Within HISS, the (010) surface of Ga2AlBAs4 (space group Cm) (3.8 Å film) is found to have an ionization energy of 6.12 eV.

Within rVV10, a sheet of PbBi2S4 (space group R-3m) (1 layer) is found to have an ionization energy of 6.57 eV.

the GeSi5 (010) surface (space group No. 13) (film thickness: 10.9 Å, termination: H) was studied in PBEsol (remark: doubtful: the cell's symmetry or starting geometry may have kept it from a lower structure), where its ionization energy equals 4.92 eV.

Within optPBE-vdW, the LuHOSe (100) surface (space group No. 11) (15.2-Å-thick slab) is found to have an ionization energy of 5.31 eV.

the ordered Mg0.5Cd0.5S0.5Se0.5 (100) surface (space group No. 31) (8.3-Å-thick slab) was studied in r2SCAN+rVV10, where its ionization energy equals 6.38 eV.

The (110) surface of LiAlSe2 (lithium aluminum selenide) (space group No. 122) (6.2-Å-thick slab) was studied in HSE06, where its ionization energy equals 6.58 eV.

the RbAgO2 (100) surface (space group No. 15) (9.8-Å-thick slab) was studied in HSE06, where its ionization energy equals 6.29 eV.

Within LAK, the wurtzite-derived orthorhombic zinc tin nitride (100) surface (space group No. 33) (8.8-Å-thick slab) is found to have an ionization energy of 5.17 eV.